Q: What does r²SCAN give for CaNi$_8$ (#139)?
A: The lattice constant a is 7.726 Å and the lattice constant c is 3.621 Å.